{"compound": "cubic metallic rhodium", "space_group": "No. 225", "system": "fully relaxed (111)[11-2] shear deformation", "method": "RPBE", "remark": "the same calculation in r2SCAN missed its lab check", "ideal shear strength (ISS) taken as the first peak in true stress [GPa]": 11.2}